DFT results

We ran r2SCAN ΔSCF on r2SCAN+rVV10 geometries on a surface Hf atom (bonded to 7 O; 1.8 Å below the adsorbate-free surface's top heavy atom) beside reacted tBuCOOH (split into C5H9O2 (on Hf) and H (on O)) on (-111)-oriented monoclinic HfO2 after surface hydroxylation (2.3 × 10¹⁴ terminal and 2.3 × 10¹⁴ bridging OH groups/cm²) (adsorbate coverage of 0.76 per nm²) (remark: its lab check passed, but had no case like this; its calibration, in a metal, may not carry over; other products may be lower; less sure for a transition metal in a compound) and found that its EB(Hf 4f7/2) (adsorbate-free surface E_vac = 0, calibrated to one experimental line) is 21.50 eV.